With DFT (PBEsol), we obtain for a neutral missing Ge atom (VGe) (site 1 of 2) in alpha-Ge3N4 (28-atom simulation cell) an average outward breathing displacement of the defect's nearest neighbours of 0.029 Å and a largest displacement magnitude among host-lattice atoms of 0.315 Å.